First-principles data

According to LAK on r2SCAN geometries, a Ga atom (bonded to 4 O; 3.67 Å from the defect) at interstitial H (charge -1; as H on metal; nearest metals Zn at 1.7 Å, Zn at 1.8 Å, Ga at 3.0 Å, Ga at 3.0 Å and Zn at 3.2 Å) in InGaZnO4 (amorphous) (remark: such values missed their lab check; a learned potential made the glass; usually not the lowest form at this charge) has a ⁷¹Ga C_Q of -11.9 MHz.